First-principles data

rock-salt ScN(0 0 1) slab (Fm-3m), 4.5 Å thick film
functional: GGA-PBE
electron affinity (EA): 2.85 eV

Al3Ga2In4Sb3As6 (Cm)
functional: PET-OMAD-S (machine-learned potential)
ΔH_f: -0.19 eV atom⁻¹

Ga3Al3Sb3BiAs2 (Cm)
functional: GGA-PBE
average distance from Bi to its 4 nearest neighbors: 2.765 Å
average distance from As to its 4 nearest neighbors: 2.530 Å

MoPt2-type Ni2V(0 0 1) slab, 15.0 Å thick film
functional: GGA-PBEsol
density of states within about 0.2 eV of the Fermi energy: 1.092 states/eV per atom